Sr2AuCuP2 (P-6m2), lattice fixed to that of Sr2NiCuP2 by WC -> D(E) averaged from about 0.2 eV below to about 0.2 eV above E_F 0.295 states/eV per atom
Hf2GeSiO8 (P-4m2), +0.5% biaxial strain parallel to (001) by HSE06@PBE -> computed energy gap 4.38 eV
Be4CdTe5 (P3m1) by DFT (PBEsol) -> formation energy from the elements -0.29 eV atom⁻¹
BaFePtO6 (P-31c), AFM, alternating (0001) planes by DFT (LDA) (remark: doubtful) -> D(E) averaged from about 0.4 eV below to about 0.4 eV above E_F 0.541 states/eV per atom